DFT results

O vacancy near the SiO$_2$/Si$_{0.5}$Ge$_{0.5}$(001) interface, with Si$_{0.5}$Ge$_{0.5}$ strained to Si, 0.9 Å into the Si0.5Ge0.5 from interface 1, total charge 0, reaction: among the atoms of Si-Si + NH3, a step that breaks N-H and forms Si-H by r2SCAN + harmonic transition-state theory (remark: one path at one site in one model; a more direct path may be much lower; only H's modes are counted; no tunnelling; not checked against measurements) → KIE (k$_H$/k$_D$) of the forward reaction at 125 °C 5.3, KIE (k$_H$/k$_D$) of the forward reaction at 400 °C 2.8, hydrogen/deuterium rate ratio of the back reaction at 125 °C 2.0, hydrogen/deuterium rate ratio of the back reaction at 400 °C 1.7